First-principles data

a learned potential predicts that amorphous 80.2SiO2–19.8Ta2O5 (mol%) has a mass density of 3.765 g/cm3, an atomic number density ρ_0 of 63.36 atoms/nm³ and a mean coordination number (CN) of cations of 4.378.
r2SCAN gives amorphous 71In2O3–29Ga2O3 (mol%) (remark: a learned potential made the glass) a zero-frequency dielectric constant of 14.0.
r2SCAN gives Fe69B31 glass (remark: a learned potential made the glass) a mass density of 7.117 g/cm3, an average number of nearest neighbors per atom of 11.8, an average bond length of 2.399 Å and a ΔE_form of -0.0218 eV/atom.
r2SCAN with HSE06's shift predicts that amorphous In79W13Si8 oxide (remark: a learned potential made the glass) has a calculated Tauc bandgap E_g of 3.02 eV and an index of refraction (n) for 633 nm light of 2.036.
r2SCAN gives amorphous Si66Al17Y17 oxynitride with 45% N (remark: a learned potential made the glass) a zero-frequency dielectric constant of 10.2.
r2SCAN predicts that amorphous 47.3ZnO–18.3In2O3–34.3SnO2 (mol%) (remark: a learned potential made the glass) has a zero-frequency dielectric constant of 15.6.
r2SCAN gives amorphous 40.9Ta2O5–54TiO2–5.1Sc2O3 (mol%) (remark: a learned potential made the glass) a zero-frequency dielectric constant of 20.7.
r2SCAN with HSE06's shift gives amorphous 43.9In2O3–41.7ZnO–14.4SnO2 (mol%) (remark: a learned potential made the glass) an index of refraction (n) for 633 nm light of 2.132.
r2SCAN with HSE06's shift gives amorphous Ge20S46Te34 (remark: a learned potential made the glass; this method failed a lab check: Tauc gap, between like materials) a calculated Tauc bandgap E_g of 1.01 eV.
r2SCAN predicts that Mg40B21Ti21Zr18 glass (remark: a learned potential made the glass) has a mass density of 3.550 g/cm3, an average number of nearest neighbors per atom of 11.8, an average bond length of 2.908 Å and a ΔE_form of -0.0550 eV/atom.
r2SCAN+rVV10 predicts that amorphous In42Sn24Ge22Zn12 oxide (remark: a learned potential made the glass) has a mass density of 6.137 g/cm3, a Young's modulus (Y) of 102 GPa, a cation coordination number (mean) of 5.33, an average bond length of 2.053 Å and a ΔE_form of -1.75 eV/atom.
r2SCAN with HSE06's shift gives amorphous 38HfO2–62TeO2 (mol%) (remark: a learned potential made the glass) a calculated Tauc bandgap E_g of 3.71 eV and an index of refraction (n) for 633 nm light of 2.088.